Compound & Symmetry & System & Method & Remark & Result \\
\hline
ordered In$_{0.75}$Ga$_{0.25}$N & I$\bar{4}$2m & - & PBEsol & - & bulk modulus 146 GPa \\
tricalcium divanadate (Ca$_{3}$V$_{2}$O$_{8}$) & C2/m & -2.25% uniaxial strain along [010], other dimensions held & HLE16 & doubtful & harmonic average of the effective mass of holes over crystal directions 3.095 m_e \\
Ge$_{3}$Cl$_{4}$Br$_{2}$ & P$\bar{3}$m1 & - & HSEsol & - & computed minimum direct energy gap 3.204 eV \\
CuCdGaS3 & Cm & - & PBEsol & - & average volume per atom 20.2 Å^3/atom \\